Computed values

Q: What does revPBE give for rock salt barium telluride (-1% biaxial strain in the (001) plane) (remark: doubtful)?
A: The electron band mass is 0.27 m_0.